Computed values

Formula  Symmetry  Case  Theory  Result
cubic Hf3N4  -  temperature: 300, bands: hse06, carriers: electrons, doping: 19  perturbation theory (r²SCAN)  electronic permittivity, as AMSET was given it 10.1
tetragonal Al2ZnZr  P4/mmm, tetragonal  -  PBEsol  phonon-limited resistivity at 300 K along the best direction 5.67 μΩ cm; ratio of the highest to the lowest resistivity by direction 1.20; phonon-limited resistivity at 77 K by Ziman's formula 0.66 μΩ cm; rise of the phonon-limited resistivity with temperature at 300 K 0.39 % per K; Drude lifetime of the electrons at 300 K 25.1 fs; plasma energy in PBEsol 5.53 eV
cubic ZrRaO3  Pm-3m, cubic  -  PBEsol, Reuss's bound at 300 K  Reuss bulk modulus at 300 K by PBEsol 155 GPa
orthorhombic H2O  Cmc21, orthorhombic  -  r²SCAN+rVV10, at 0 K, by one route  spontaneous polarisation 26.1 μC/cm²